With r2SCAN+D4, we obtain for ordered HgS$_{0.75}$Te$_{0.125}$Se$_{0.125}$ [Pm] an energy of mixing ΔE$_{mix}$ (reference states: Hg$_4$S$_3$Se and Hg$_4$S$_3$Te, both in space group Pmn21) of 1.632 meV atom⁻¹.

Calculations on N2SeS2O2 [C2/c] with PET-OMat-S+D3(BJ) (machine-learned potential) yield a lowest zone-centre optic mode frequency (negative when imaginary) of 55.00 cm⁻¹.

Calculations on Co2SnSi2 [P-3m1] with r2SCAN-L yield an atomic volume of 14.0 Å^3/atom.

With PET-OMat-S (machine-learned potential), we obtain for ordered AlSnSe$_{1.5}$S$_{0.5}$ [Fmm2] an atomic volume of 26.4 Å^3/atom.